{"formula": "stack of MoSe2, WSe2 and WSe2 (bottom to top) in AbA BcB AbA stacking", "case": "sites labeled bottom to top, uppercase for anions and lowercase for cations, strained to the same lattice parameter", "xc": "optB86b-vdW", "remark": "not checked against measurements", "absolute VBM position (referenced to the vacuum above) [eV]": -5.079, "conduction band minimum relative to the top vacuum level [eV]": -3.989}